Computed values

PET-OMat-S (machine-learned potential) gives monoclinic YScAlN3 (No. 15) a bulk modulus K of 180 GPa.

MACE-MPA-0 (machine-learned potential) predicts that orthorhombic Nb3Mo3Al2 (No. 25) has a bulk modulus K of 176 GPa.

LDA gives cubic Ca6SiCO2 (No. 225) a bulk modulus K of 75 GPa.

PBE gives cubic ZnCd3O4 (No. 221) a bulk modulus K of 133 GPa.

RPBE predicts that cubic CsHgCl3 has a bulk modulus K of 35 GPa.

SevenNet-0 (machine-learned potential) gives rhombohedral Cs12O2Br5Cl3 (No. 155) a bulk modulus K of 10 GPa.

PBE+D3(BJ) gives monoclinic TaSnSe4 (No. 10) a bulk modulus K of 36 GPa.

PBE+D3(BJ) gives monoclinic MgCdCl4 (No. 12) a bulk modulus K of 21 GPa.

Experiment gives CdSnO3 (phase not stated) a bulk modulus of 185 GPa. MACE-MPA-0 (machine-learned potential) predicts that rhombohedral cadmium metastannate (CdSnO3) (No. 155) has a bulk modulus K of 138 GPa.

GFN1-xTB (tight binding) predicts that rhombohedral AlGa3SbAs3 (No. 160) has a bulk modulus K of 58 GPa.

PBEsol predicts that tetragonal Cr3MnGaAl (No. 99) has a bulk modulus K of 212 GPa.

PET-OMat-S (machine-learned potential) gives tetragonal MnFe2Co (No. 99) a bulk modulus K of 132 GPa.

PET-OMat-S (machine-learned potential) predicts that orthorhombic Ta2GeTe (No. 44) has a bulk modulus K of 141 GPa.

In experiments on HgSe (F-43m), the bulk modulus is 50 GPa (zincblende). PET-MAD-S 1.6 (machine-learned potential) gives zinc-blende mercuric selenide a bulk modulus K of 46 GPa.

Experiment gives Ag (Fm-3m) a bulk modulus of 100 GPa (fcc). PBEsol predicts that Ag (Fm-3m) has a bulk modulus K of 119 GPa.

PBE gives cubic La4As3N (No. 221) a bulk modulus K of 71 GPa.

PBEsol predicts that In2Ga2As3Sb (R3m) has a bulk modulus K of 57 GPa.

SevenNet-l3i5 (machine-learned potential) gives Li2CdCl4 (Fd-3m) a bulk modulus K of 29 GPa.

PET-OMat-S (machine-learned potential) predicts that monoclinic Zr2TiNiSi4 (No. 6) has a bulk modulus K of 132 GPa.

PBE predicts that Cs2Pb2IBr5 (I4/mmm) has a bulk modulus K of 18 GPa.

PBEsol predicts that orthorhombic Al2Ga2As3Sb (No. 25) has a bulk modulus K of 65 GPa.

PET-MAD-S 1.6 (machine-learned potential) gives rhombohedral Hf3ZrN4 (No. 166) a bulk modulus K of 222 GPa.

PET-OMAD-S (machine-learned potential) predicts that SnSiGe2 (Cm) has a bulk modulus K of 56 GPa.

SevenNet-l3i5 (machine-learned potential) gives hexagonal NbSiC2 (No. 186) a bulk modulus K of 200 GPa.

GFN1-xTB (tight binding) gives Al7Ga2P3As6 (Cm) a bulk modulus K of 68 GPa.

MACE-MPA-0 (machine-learned potential) predicts that monoclinic InGaAl2Sb4 (No. 8) has a bulk modulus K of 48 GPa.

GFN1-xTB (tight binding) predicts that TiW2SnS8 (C2/m) has a bulk modulus K of 33 GPa.

SevenNet-0 (machine-learned potential) predicts that hexagonal ScNbInC (No. 186) has a bulk modulus K of 121 GPa.

MACE-MPA-0 (machine-learned potential) predicts that orthorhombic PdCoIr2Si8 (No. 65) has a bulk modulus K of 168 GPa.

MACE-MPA-0 (machine-learned potential) gives TaNb2P3 (Fdd2) a bulk modulus K of 212 GPa.

PBEsol predicts that trigonal MgCdZnO3 (No. 156) has a bulk modulus K of 161 GPa.

MACE-MPA-0 (machine-learned potential) gives trigonal Cs2AgGaCl6 (No. 164) a bulk modulus K of 11 GPa.